DFT results

[LAK + Boltzmann transport with a constant relaxation time] LaNiAsO (space group P4/nmm), r2SCAN structure (remark: the same calculation in r2SCAN missed its lab check on Hall coefficients for a constant mean free path; the mean Hall coefficient's sign depends on the scattering that is assumed; so anisotropic that a polycrystal's value can lie far from the mean; numerically unsure, as it hardly conducts in one direction): initial slope dρ_H/dB of the ordinary Hall resistivity for B ∥ a at 295 K (negative if electron-like) = -3.44 ×10⁻¹⁰ m³/C, ordinary Hall coefficient R0 in the low-field limit (T = 295 K, H ∥ c, negative for electrons) = -1.21 ×10⁻¹⁰ m³/C, ordinary RH at 295 K (low-field limit, directional average, negative if electron-like) = -2.70 ×10⁻¹⁰ m³/C
[PBEsol + Boltzmann transport with a constant relaxation time] tetragonal LaC2 (space group I4/mmm), r2SCAN structure (remark: the same calculation in r2SCAN missed its lab check on Hall coefficients for a constant mean free path): initial slope dρ_H/dB of the ordinary Hall resistivity for B ∥ a at 295 K (negative if electron-like) = -3.07 ×10⁻¹⁰ m³/C, ordinary Hall coefficient R0 in the low-field limit (T = 295 K, H ∥ c, negative for electrons) = -2.48 ×10⁻¹⁰ m³/C, ordinary RH at 295 K (low-field limit, directional average, negative if electron-like) = -2.88 ×10⁻¹⁰ m³/C
[r²SCAN + spin-orbit coupling + Boltzmann transport with a constant relaxation time] sodium tin arsenide (NaSn2As2) (space group R-3m, no. 166), after r2SCAN structural relaxation (remark: the same calculation in r2SCAN missed its lab check on Hall coefficients for a constant mean free path; without dispersion, so weakly bound layers or chains may lie too far apart; the mean Hall coefficient's sign depends on the scattering that is assumed; so anisotropic that a polycrystal's value can lie far from the mean): initial slope dρ_H/dB of the ordinary Hall resistivity for B ∥ a at 295 K (negative if electron-like) = -8.32 ×10⁻¹⁰ m³/C, ordinary Hall coefficient R0 in the low-field limit (T = 295 K, H ∥ c, negative for electrons) = -5.36 ×10⁻¹⁰ m³/C, ordinary RH at 295 K (low-field limit, directional average, negative if electron-like) = -7.33 ×10⁻¹⁰ m³/C
[HSE06 + Boltzmann transport with a constant mean free path] lanthanum nickel antimonide (LaNiSb) (space group P63/mmc, no. 194), after r2SCAN structural relaxation (remark: the same calculation in r2SCAN missed its lab check; the mean Hall coefficient's sign depends on the scattering that is assumed; so anisotropic that a polycrystal's value can lie far from the mean): initial slope dρ_H/dB of the ordinary Hall resistivity for B ∥ a at 295 K (negative if electron-like) = -8.04 ×10⁻¹⁰ m³/C, ordinary Hall coefficient R0 in the low-field limit (T = 295 K, H ∥ c, negative for electrons) = -2.63 ×10⁻¹⁰ m³/C, ordinary RH at 295 K (low-field limit, directional average, negative if electron-like) = -6.24 ×10⁻¹⁰ m³/C
[r²SCAN + spin-orbit coupling + Boltzmann transport with a constant relaxation time] lanthanum nickel boride (La2Ni5B4) (space group C2/m, no. 12), r²SCAN geometry, b < c < a setting (remark: the same calculation in r2SCAN missed its lab check on Hall coefficients for a constant mean free path; so anisotropic that a polycrystal's value can lie far from the mean): ordinary RH at 295 K (low-field limit, directional average, negative if electron-like) = -0.995 ×10⁻¹⁰ m³/C
[HSE06 + Boltzmann transport with a constant mean free path] SrPtIn4 (space group Cmcm), r2SCAN structure, axes a < c < b (remark: the same calculation in r2SCAN missed its lab check; a component's sign depends on the scattering that is assumed): initial slope dρ_H/dB of the ordinary Hall resistivity for B ∥ a at 295 K (negative if electron-like) = -0.819 ×10⁻¹⁰ m³/C, weak-field ordinary Hall coefficient at 295 K with the magnetic field along the b axis = 0.743 ×10⁻¹⁰ m³/C, ordinary Hall coefficient R0 in the low-field limit (T = 295 K, H ∥ c, negative for electrons) = 2.89 ×10⁻¹⁰ m³/C, ordinary RH at 295 K (low-field limit, directional average, negative if electron-like) = 0.939 ×10⁻¹⁰ m³/C
[PBEsol + Boltzmann transport with a constant relaxation time] lutetium palladium germanide (LuPd2Ge) (space group Pnma, no. 62), r2SCAN-relaxed structure, c < b < a (remark: the same calculation in r2SCAN missed its lab check on Hall coefficients for a constant mean free path): initial slope dρ_H/dB of the ordinary Hall resistivity for B ∥ a at 295 K (negative if electron-like) = -10.7 ×10⁻¹⁰ m³/C, weak-field ordinary Hall coefficient at 295 K with the magnetic field along the b axis = -5.25 ×10⁻¹⁰ m³/C, ordinary Hall coefficient R0 in the low-field limit (T = 295 K, H ∥ c, negative for electrons) = -6.58 ×10⁻¹⁰ m³/C, ordinary RH at 295 K (low-field limit, directional average, negative if electron-like) = -7.51 ×10⁻¹⁰ m³/C
[r²SCAN + Boltzmann transport with a constant relaxation time] MgAu2Ga (space group P63/mmc), r2SCAN structure (remark: this method missed its lab check on Hall coefficients for a constant mean free path; so anisotropic that a polycrystal's value can lie far from the mean): initial slope dρ_H/dB of the ordinary Hall resistivity for B ∥ a at 295 K (negative if electron-like) = 3.06 ×10⁻¹⁰ m³/C, ordinary Hall coefficient R0 in the low-field limit (T = 295 K, H ∥ c, negative for electrons) = 0.077 ×10⁻¹⁰ m³/C, ordinary RH at 295 K (low-field limit, directional average, negative if electron-like) = 2.06 ×10⁻¹⁰ m³/C
[HSE06 + Boltzmann transport with a constant relaxation time] Sc2Ru12P7 (space group P-6), r2SCAN structure (remark: the same calculation in r2SCAN missed its lab check on Hall coefficients for a constant mean free path; so anisotropic that a polycrystal's value can lie far from the mean): initial slope dρ_H/dB of the ordinary Hall resistivity for B ∥ a at 295 K (negative if electron-like) = 2.20 ×10⁻¹⁰ m³/C, ordinary Hall coefficient R0 in the low-field limit (T = 295 K, H ∥ c, negative for electrons) = 10.4 ×10⁻¹⁰ m³/C, ordinary RH at 295 K (low-field limit, directional average, negative if electron-like) = 4.93 ×10⁻¹⁰ m³/C
[r²SCAN + Boltzmann transport with a constant mean free path] CrB4 (space group Pnnm), r2SCAN structure, axes c < a < b (remark: this method missed its lab check; the bands' parts of the mean Hall coefficient nearly cancel, so unequal scattering could change even its sign; so anisotropic that a polycrystal's value can lie far from the mean): initial slope dρ_H/dB of the ordinary Hall resistivity for B ∥ a at 295 K (negative if electron-like) = -0.072 ×10⁻¹⁰ m³/C, weak-field ordinary Hall coefficient at 295 K with the magnetic field along the b axis = -25.5 ×10⁻¹⁰ m³/C, ordinary Hall coefficient R0 in the low-field limit (T = 295 K, H ∥ c, negative for electrons) = 7.71 ×10⁻¹⁰ m³/C, ordinary RH at 295 K (low-field limit, directional average, negative if electron-like) = -5.94 ×10⁻¹⁰ m³/C
[PBEsol + Boltzmann transport with a constant relaxation time] Pt-Ga compound Pt3Ga7 (space group Im-3m, no. 229), after r2SCAN structural relaxation (remark: the same calculation in r2SCAN missed its lab check on Hall coefficients for a constant mean free path; the mean Hall coefficient's sign depends on the scattering that is assumed): weak-field ordinary Hall coefficient at 295 K = 0.356 ×10⁻¹⁰ m³/C
[LAK + Boltzmann transport with a constant relaxation time] Sc-Pt-Ga compound ScPtGa (space group Pnma, no. 62), r²SCAN geometry, b < a < c setting (remark: the same calculation in r2SCAN missed its lab check on Hall coefficients for a constant mean free path; a component's sign depends on the scattering that is assumed; so anisotropic that a polycrystal's value can lie far from the mean): initial slope dρ_H/dB of the ordinary Hall resistivity for B ∥ a at 295 K (negative if electron-like) = 5.75 ×10⁻¹⁰ m³/C, weak-field ordinary Hall coefficient at 295 K with the magnetic field along the b axis = 1.93 ×10⁻¹⁰ m³/C, ordinary Hall coefficient R0 in the low-field limit (T = 295 K, H ∥ c, negative for electrons) = 1.26 ×10⁻¹⁰ m³/C, ordinary RH at 295 K (low-field limit, directional average, negative if electron-like) = 2.98 ×10⁻¹⁰ m³/C
[HSE06 + Boltzmann transport with a constant relaxation time] antiperovskite Ca3TlN, after r2SCAN structural relaxation (remark: the same calculation in r2SCAN missed its lab check on Hall coefficients for a constant mean free path; the mean Hall coefficient's sign depends on the scattering that is assumed): weak-field ordinary Hall coefficient at 295 K = 2.02 ×10⁻¹⁰ m³/C
[r²SCAN + spin-orbit coupling + Boltzmann transport with a constant mean free path] molybdenum nickel boride (Mo3NiB3) (space group Cmcm, no. 63), r2SCAN-relaxed structure, a < b < c (remark: the same calculation in r2SCAN missed its lab check): initial slope dρ_H/dB of the ordinary Hall resistivity for B ∥ a at 295 K (negative if electron-like) = -2.66 ×10⁻¹⁰ m³/C, weak-field ordinary Hall coefficient at 295 K with the magnetic field along the b axis = -0.527 ×10⁻¹⁰ m³/C, ordinary Hall coefficient R0 in the low-field limit (T = 295 K, H ∥ c, negative for electrons) = -3.47 ×10⁻¹⁰ m³/C, ordinary RH at 295 K (low-field limit, directional average, negative if electron-like) = -2.22 ×10⁻¹⁰ m³/C
[PBEsol + Boltzmann transport with a constant relaxation time] anti-CdI2-type dititanium oxide, after r2SCAN structural relaxation (remark: the same calculation in r2SCAN missed its lab check on Hall coefficients for a constant mean free path; a component's sign depends on the scattering that is assumed): initial slope dρ_H/dB of the ordinary Hall resistivity for B ∥ a at 295 K (negative if electron-like) = -4.75 ×10⁻¹⁰ m³/C, ordinary Hall coefficient R0 in the low-field limit (T = 295 K, H ∥ c, negative for electrons) = -2.79 ×10⁻¹⁰ m³/C, ordinary RH at 295 K (low-field limit, directional average, negative if electron-like) = -4.10 ×10⁻¹⁰ m³/C
[HSE06 + Boltzmann transport with a constant mean free path] CsCl-type LuCd, after r2SCAN structural relaxation (remark: the same calculation in r2SCAN missed its lab check; the mean Hall coefficient's sign depends on the scattering that is assumed): weak-field ordinary Hall coefficient at 295 K = 1.24 ×10⁻¹⁰ m³/C
[PBEsol + Boltzmann transport with a constant mean free path] A15 Nb3Ga, after r2SCAN structural relaxation (remark: the same calculation in r2SCAN missed its lab check; the lattice has imaginary phonons at 295 K in one or more functionals; the mean Hall coefficient's sign depends on the scattering that is assumed): weak-field ordinary Hall coefficient at 295 K = -0.979 ×10⁻¹⁰ m³/C
[r²SCAN + spin-orbit coupling + Boltzmann transport with a constant relaxation time] La-Sn compound LaSn2 (space group Cmmm, no. 65), at the r2SCAN equilibrium geometry, lattice constants ordered a < c < b (remark: the same calculation in r2SCAN missed its lab check on Hall coefficients for a constant mean free path): initial slope dρ_H/dB of the ordinary Hall resistivity for B ∥ a at 295 K (negative if electron-like) = 5.90 ×10⁻¹⁰ m³/C, weak-field ordinary Hall coefficient at 295 K with the magnetic field along the b axis = -4.36 ×10⁻¹⁰ m³/C, ordinary Hall coefficient R0 in the low-field limit (T = 295 K, H ∥ c, negative for electrons) = 3.11 ×10⁻¹⁰ m³/C, ordinary RH at 295 K (low-field limit, directional average, negative if electron-like) = 1.55 ×10⁻¹⁰ m³/C
[r²SCAN + Boltzmann transport with a constant relaxation time] Hf-Hg compound Hf2Hg (space group I4/mmm, no. 139), after r2SCAN structural relaxation (remark: this method missed its lab check on Hall coefficients for a constant mean free path; the lattice has imaginary phonons at 295 K in one or more functionals; the mean Hall coefficient's sign depends on the scattering that is assumed): initial slope dρ_H/dB of the ordinary Hall resistivity for B ∥ a at 295 K (negative if electron-like) = -0.993 ×10⁻¹⁰ m³/C, ordinary Hall coefficient R0 in the low-field limit (T = 295 K, H ∥ c, negative for electrons) = 0.792 ×10⁻¹⁰ m³/C, ordinary RH at 295 K (low-field limit, directional average, negative if electron-like) = -0.398 ×10⁻¹⁰ m³/C
[HSE06 + Boltzmann transport with a constant mean free path] zirconium copper phosphide (Zr4CuP) (space group P4/mcc, no. 124), after r2SCAN structural relaxation (remark: the same calculation in r2SCAN missed its lab check): initial slope dρ_H/dB of the ordinary Hall resistivity for B ∥ a at 295 K (negative if electron-like) = 2.38 ×10⁻¹⁰ m³/C, ordinary Hall coefficient R0 in the low-field limit (T = 295 K, H ∥ c, negative for electrons) = 0.046 ×10⁻¹⁰ m³/C, ordinary RH at 295 K (low-field limit, directional average, negative if electron-like) = 1.60 ×10⁻¹⁰ m³/C
[r²SCAN + spin-orbit coupling + Boltzmann transport with a constant mean free path] Li-Ca-Pb compound LiCaPb (space group P-6m2, no. 187), after r2SCAN structural relaxation (remark: the same calculation in r2SCAN missed its lab check): initial slope dρ_H/dB of the ordinary Hall resistivity for B ∥ a at 295 K (negative if electron-like) = 9.67 ×10⁻¹⁰ m³/C, ordinary Hall coefficient R0 in the low-field limit (T = 295 K, H ∥ c, negative for electrons) = 17.1 ×10⁻¹⁰ m³/C, ordinary RH at 295 K (low-field limit, directional average, negative if electron-like) = 12.1 ×10⁻¹⁰ m³/C
[PBEsol + Boltzmann transport with a constant mean free path] Ti2GaC MAX phase (space group P63/mmc), r2SCAN structure (remark: the same calculation in r2SCAN missed its lab check; the mean Hall coefficient's sign depends on the scattering that is assumed; so anisotropic that a polycrystal's value can lie far from the mean): initial slope dρ_H/dB of the ordinary Hall resistivity for B ∥ a at 295 K (negative if electron-like) = 1.73 ×10⁻¹⁰ m³/C, ordinary Hall coefficient R0 in the low-field limit (T = 295 K, H ∥ c, negative for electrons) = 2.43 ×10⁻¹⁰ m³/C, ordinary RH at 295 K (low-field limit, directional average, negative if electron-like) = 1.97 ×10⁻¹⁰ m³/C
[HSE06 + Boltzmann transport with a constant relaxation time] TaNiB2 (space group Pnma), r2SCAN structure, axes b < a < c (remark: the same calculation in r2SCAN missed its lab check on Hall coefficients for a constant mean free path; a component's sign depends on the scattering that is assumed; so anisotropic that a polycrystal's value can lie far from the mean): initial slope dρ_H/dB of the ordinary Hall resistivity for B ∥ a at 295 K (negative if electron-like) = 3.56 ×10⁻¹⁰ m³/C, weak-field ordinary Hall coefficient at 295 K with the magnetic field along the b axis = 9.00 ×10⁻¹⁰ m³/C, ordinary Hall coefficient R0 in the low-field limit (T = 295 K, H ∥ c, negative for electrons) = 0.332 ×10⁻¹⁰ m³/C, ordinary RH at 295 K (low-field limit, directional average, negative if electron-like) = 4.30 ×10⁻¹⁰ m³/C
[r²SCAN + spin-orbit coupling + Boltzmann transport with a constant relaxation time] Ca-Ag-Al compound Ca3Ag2Al7 (space group R-3m, no. 166), after r2SCAN structural relaxation (remark: the same calculation in r2SCAN missed its lab check on Hall coefficients for a constant mean free path; the mean Hall coefficient's sign depends on the scattering that is assumed): initial slope dρ_H/dB of the ordinary Hall resistivity for B ∥ a at 295 K (negative if electron-like) = -0.579 ×10⁻¹⁰ m³/C, ordinary Hall coefficient R0 in the low-field limit (T = 295 K, H ∥ c, negative for electrons) = 2.17 ×10⁻¹⁰ m³/C, ordinary RH at 295 K (low-field limit, directional average, negative if electron-like) = 0.337 ×10⁻¹⁰ m³/C
[HSE06 + Boltzmann transport with a constant relaxation time] Pd-In compound Pd2In3 (space group P-3m1, no. 164), after r2SCAN structural relaxation (remark: the same calculation in r2SCAN missed its lab check on Hall coefficients for a constant mean free path): initial slope dρ_H/dB of the ordinary Hall resistivity for B ∥ a at 295 K (negative if electron-like) = 2.07 ×10⁻¹⁰ m³/C, ordinary Hall coefficient R0 in the low-field limit (T = 295 K, H ∥ c, negative for electrons) = 3.39 ×10⁻¹⁰ m³/C, ordinary RH at 295 K (low-field limit, directional average, negative if electron-like) = 2.51 ×10⁻¹⁰ m³/C
[r²SCAN + Boltzmann transport with a constant relaxation time] Pt-In compound PtIn2 (space group Fm-3m, no. 225), after r2SCAN structural relaxation (remark: this method missed its lab check on Hall coefficients for a constant mean free path): weak-field ordinary Hall coefficient at 295 K = 1.35 ×10⁻¹⁰ m³/C
[HSE06 + Boltzmann transport with a constant mean free path] sodium boride (Na3B20) (space group Cmmm, no. 65), after r2SCAN structural relaxation, unit cell with c < a < b (remark: the same calculation in r2SCAN missed its lab check; a component's sign depends on the scattering that is assumed; so anisotropic that a polycrystal's value can lie far from the mean): initial slope dρ_H/dB of the ordinary Hall resistivity for B ∥ a at 295 K (negative if electron-like) = 40.9 ×10⁻¹⁰ m³/C, weak-field ordinary Hall coefficient at 295 K with the magnetic field along the b axis = 11.2 ×10⁻¹⁰ m³/C, ordinary Hall coefficient R0 in the low-field limit (T = 295 K, H ∥ c, negative for electrons) = -1.64 ×10⁻¹⁰ m³/C, ordinary RH at 295 K (low-field limit, directional average, negative if electron-like) = 16.8 ×10⁻¹⁰ m³/C
[r²SCAN + Boltzmann transport with a constant relaxation time] HfMoGe (space group Pnma), r2SCAN structure, axes b < a < c (remark: this method missed its lab check on Hall coefficients for a constant mean free path; a component's sign depends on the scattering that is assumed): initial slope dρ_H/dB of the ordinary Hall resistivity for B ∥ a at 295 K (negative if electron-like) = -2.21 ×10⁻¹⁰ m³/C, weak-field ordinary Hall coefficient at 295 K with the magnetic field along the b axis = -7.63 ×10⁻¹⁰ m³/C, ordinary Hall coefficient R0 in the low-field limit (T = 295 K, H ∥ c, negative for electrons) = 0.241 ×10⁻¹⁰ m³/C, ordinary RH at 295 K (low-field limit, directional average, negative if electron-like) = -3.20 ×10⁻¹⁰ m³/C
[PBEsol + Boltzmann transport with a constant relaxation time] Li-Ir-Ga compound Li2IrGa (space group F-43m, no. 216), after r2SCAN structural relaxation (remark: the same calculation in r2SCAN missed its lab check on Hall coefficients for a constant mean free path; the mean Hall coefficient's sign depends on the scattering that is assumed): weak-field ordinary Hall coefficient at 295 K = 0.189 ×10⁻¹⁰ m³/C
[LAK + Boltzmann transport with a constant relaxation time] Td-tantalum iridium telluride, r2SCAN-relaxed structure, a < b < c (remark: the same calculation in r2SCAN missed its lab check on Hall coefficients for a constant mean free path; without dispersion, so weakly bound layers or chains may lie too far apart; its Fermi surface is small, so slight doping could change this greatly; a component's sign depends on the scattering that is assumed; so anisotropic that a polycrystal's value can lie far from the mean; numerically unsure, as it hardly conducts in one direction): initial slope dρ_H/dB of the ordinary Hall resistivity for B ∥ a at 295 K (negative if electron-like) = 924 ×10⁻¹⁰ m³/C, weak-field ordinary Hall coefficient at 295 K with the magnetic field along the b axis = 451 ×10⁻¹⁰ m³/C, ordinary Hall coefficient R0 in the low-field limit (T = 295 K, H ∥ c, negative for electrons) = 87.9 ×10⁻¹⁰ m³/C, ordinary RH at 295 K (low-field limit, directional average, negative if electron-like) = 488 ×10⁻¹⁰ m³/C
[r²SCAN + spin-orbit coupling + Boltzmann transport with a constant mean free path] Na-Au compound Na2Au (space group I4/mcm, no. 140), after r2SCAN structural relaxation (remark: the same calculation in r2SCAN missed its lab check; a component's sign depends on the scattering that is assumed; so anisotropic that a polycrystal's value can lie far from the mean): initial slope dρ_H/dB of the ordinary Hall resistivity for B ∥ a at 295 K (negative if electron-like) = -2.07 ×10⁻¹⁰ m³/C, ordinary Hall coefficient R0 in the low-field limit (T = 295 K, H ∥ c, negative for electrons) = -0.501 ×10⁻¹⁰ m³/C, ordinary RH at 295 K (low-field limit, directional average, negative if electron-like) = -1.55 ×10⁻¹⁰ m³/C
[LAK + Boltzmann transport with a constant relaxation time] Y2CH2 (space group P-3m1, no. 164), after r2SCAN structural relaxation (remark: the same calculation in r2SCAN missed its lab check on Hall coefficients for a constant mean free path; its Fermi surface is small, so slight doping could change this greatly; the mean Hall coefficient's sign depends on the scattering that is assumed): initial slope dρ_H/dB of the ordinary Hall resistivity for B ∥ a at 295 K (negative if electron-like) = 262 ×10⁻¹⁰ m³/C, ordinary Hall coefficient R0 in the low-field limit (T = 295 K, H ∥ c, negative for electrons) = 287 ×10⁻¹⁰ m³/C, ordinary RH at 295 K (low-field limit, directional average, negative if electron-like) = 270 ×10⁻¹⁰ m³/C